Simulation summary

| Compound | System | Functional | Remark | Shortest bond length Hf-O [Å] | Longest bond length Hf-O [Å] | Bond length Hf-O (to the adsorbate) [Å] |
|---|---|---|---|---|---|---|
| hydroxylated monoclinic HfO2(-111) surface (2.3 terminal OH/nm², 2.3 bridging OH/nm²) | surface Hf atom (bonded to 6 O, and to O of the adsorbate; 1.8 Å below the adsorbate-free surface's top heavy atom) beside the adsorbed product of the step O-SiH2(NHtBu)* + H2O → O-SiH2(OH)* + tBuNH2 (earlier: SiH2(NHtBu)2 binds at O-H and loses NHtBu as tBuNH2), coverage = 0.76/nm2 | r²SCAN+rVV10 | the product may have lower forms | 2.03 | 2.29 | 2.24 |